First-principles data

aqueous [GeCl(OH)(H2O)2], seesaw, singlet; ωB97M-V/SMD//B3LYP-D4 with no outer waters; Ge IAO atomic charge 0.76 e; chlorine ligand partial charge from intrinsic atomic orbital analysis -0.49 e; intrinsic atomic orbital (IAO) charge of the hydroxo ligand -0.51 e; mean IAO fragment charge per aquo ligand 0.12 e; partial charge on the most positive H atom from intrinsic atomic orbital analysis 0.423 e
reaction SiH4* + I* → SiH3* + HI* on the Si/Ti-terminated Ti5Si3(0001) surface; rev-vdW-DF2 (remark: this method missed its lab check; the program warned about an electronic state; a much lower path may exist; the path's real top is probably higher; only an estimate, as no saddle converged); reaction barrier referenced to the separately adsorbed reactants 3.09 eV
pristine rutile SnO2(110), C atom (in C5HF6O2; bonded to 3 F and C; one of 2 alike) of reacted hexafluoroacetylacetone (enol) (split into C5HF6O2 (on Sn) and H (on O)), adsorbed at a surface density of 0.78 × 10¹⁴ per cm²; r2SCAN+rVV10 (remark: other products may be lower); shortest C-F bond distance 1.33 angstrom; maximum C–F bond length 1.35 angstrom; d(C–C) 1.54 angstrom; vertical distance above the highest heavy atom of the adsorbate-free surface 2.4 angstrom
monoclinic HfO2 [P21/c], nearest-neighbor N_O–Ti_Hf pair, charge 0, spin 1/2, on the O site with 3 Hf at a mean 2.08 Å, about C1 symmetry, nucleus: O with 3 Hf at 2.13 to 2.22 Å and 1 Ti at 2.29 Å, 2.89 Å from the atom with the most spin; HSE06 (remark: this charge is never the stable one); smallest-magnitude principal value of the ¹⁷O hyperfine tensor -4.84 MHz; ¹⁷O A-tensor eigenvalue of intermediate magnitude -4.93 MHz; principal component of A(¹⁷O) with the largest absolute value -13.9 MHz; core correction A_1c to the ¹⁷O Fermi-contact hyperfine coupling 2.19 MHz